First-principles data

crystal & system & method & remark & log₁₀ of the reaction probability per gas-surface collision at 300 °C, without blocking by the layer \\
\hline
elementary step Nb(CH$_3$)$_3$Cl$_2$* → Nb(CH$_3$)$_3$Cl* + Cl* on the Cl-precovered (7.8 per nm²) Si-terminated NbSi$_2$(10$\bar{1}$2) surface & A = 1.53 nm² & harmonic transition-state theory on r2SCAN+rVV10//rev-vdW-DF2 & the same calculation in rev-vdW-DF2 missed its lab check on clean surfaces' barriers; the layer has a lower arrangement that the search missed; the surface itself rearranges; the layer rearranges into a higher form than its reference, and a lower one may exist; may be too fast, as any rise to the separated fragments isn't counted & -37.0 \\